Simulation summary

We ran rev-vdW-DF2 on molybdenum dibromide dioxide in Cc (+3% shear deformation between [001] and [010]) and found that its mean electron mass is 0.98 m_e. When Bi1 Cu1 S3 Sr1 in Cmcm is calculated with PBE+D3(BJ) (remark: doubtful), the mean electron mass is 0.33 m_e. When As1 B8 N7 in Fmm2 is calculated with vdW-DF-cx, the mean electron mass is 0.41 m_e. When barium aluminum tantalate in P4/mmm (cell parameters taken from Sr₂AlTaO₆) is calculated with DFT (PBEsol) (remark: doubtful), the mean electron mass is 0.40 m_e. We ran DFT (PBEsol) on Na3NbO8 in I-42m and found that its mean electron mass is 2.17 m_e. We ran DFT (r2SCAN) on As1 Ga4 P2 Sb1 in Amm2 and found that its mean electron mass is 0.08 m_e. When Ba1 Ca1 O6 Sn2 in P4/mmm is calculated with DFT (r2SCAN), the mean electron mass is 0.22 m_e. When rock-salt magnesia (ε_biax = +3% in the (001) plane) is calculated with DFT (PBEsol), the mean electron mass is 0.33 m_e.